Simulation summary

## GdCu4In (No. 216)
HSE06 results
computed band gap: 0.00 eV

## Rb2NbSeBr5 (I4mm)
r2SCAN results
formation enthalpy: -1.57 eV atom⁻¹

## CdZn2Te3 (No. 9), ε_biax = +1.5% in the (001) plane
PBEsol results
computed band gap: 0.82 eV

## W5Ru3 (P4/mmm)
PBEsol results
electronic density of states near the Fermi level (within about 0.2 eV): 1.377 states/eV per atom

## CaMg3Se4 (No. 221)
LDA results
electron band mass: 0.27 m₀

## Sr2Mg4Pt2SnPb (No. 38)
N12 results
computed band gap: 0.00 eV

## MgCd2S2Se (No. 119)
r2SCAN0 results
computed direct gap E_g,dir: 3.344 eV

## TlInMo2O8 (P-3m1)
PBEsol results
direction-averaged hole mass m_h (harmonic mean): 1.885 m₀
shear modulus (VRH average): 14.94 GPa
isotropic Young's modulus in the Voigt–Reuss–Hill (VRH) scheme: 39.43 GPa
elastic constant C11: 82.61 GPa
elastic constant C12: 41.75 GPa

## Zr3Ir6Fe2Co (No. 12)
HSE06 results
remark: doubtful: the cell isn't fully relaxed
computed band gap: 0.00 eV

## LaPtAsO6 (No. 149), lattice fixed to that of LaPtSbO6
r2SCAN results
remark: without LO-TO splitting
highest phonon wavenumber at q = 0 (without LO–TO splitting): 667 1/cm

## AgHg2Ga (No. 160)
PBEsol results
formation enthalpy: 0.03 eV atom⁻¹

## MgAg2SnSe4 (No. 111), under uniaxial strain of +1.5% in the [001] direction
LDA results
electronic density of states near the Fermi level (within about 0.2 eV): 0.130 states/eV per atom

## Hf3Al2B4 (R32), -0.8% uniaxial strain along [1-100]
r2SCAN results
a: 5.960 Å
c-axis length: 10.79 Å
theoretical density: 9.449 g/cm³
⟨d_NN⟩: 2.100 Å
shortest B nearest-neighbour distance: 1.777 Å
maximum distance from B to its first-shell neighbors: 1.783 Å

## LaNiGe2Sn (No. 107), lattice fixed to that of LaPtGe2Sn
LDA results
computed band gap: 0.00 eV

## Ag10PtAu (Fmmm)
MACE-MPA-0 (machine-learned potential) results
remark: without LO-TO splitting
highest phonon wavenumber at q = 0 (without LO–TO splitting): 151 1/cm

## HgTeS2 (No. 12)
HSE06+D3 results
computed band gap: 1.25 eV